Simulation summary

DFT (r2SCAN) predicts that the Ca2Fe2Ge2C (100) surface (space group C2/m) (terminated by half a plane of C over Ca) has a shift of the outer C atoms toward the vacuum, relative to the slab midplane of -0.44 angstrom.
DFT (r2SCAN) gives the Sr2P4O12·6H2O (100) surface (space group P-1) (terminated by OH2 (out of PO3H2) over Sr, O, 2 O, PO2 (out of PO3H2) and H) a shift of the outer O atoms toward the vacuum, relative to the slab midplane of -0.42 angstrom.
r²SCAN+U gives the CaCrF6 (01-12) surface (space group R-3) (terminated by F over 2 F) a shift of the outer F atoms toward the vacuum, relative to the slab midplane of 0.03 angstrom.
DFT (r2SCAN) predicts that the double perovskite NaLa2OsO6 (11-3) surface (terminated by O over 2 O) has a shift of the outer O atoms toward the vacuum, relative to the slab midplane of -0.19 angstrom.